rev-vdW-DF2//r2SCAN+rVV10 gives the reaction [C4H10O3P]H* + HfI4 → [C4H10O3P]HfI3* + HI at a full inhibitor layer of butylphosphonic acid (bound by BuPO3H2 → PC4H10O3* + ½ H2; 5.7 per nm²) on bare Ru(0001) (1.57 nm² cell) (remark: not checked against measurements; from a constrained structure, not a true saddle; the reference layer relaxed to a lower form) an apparent barrier (transition state vs. separated reactants) of 3.62 eV and an activation energy from the adsorbed state of 4.12 eV.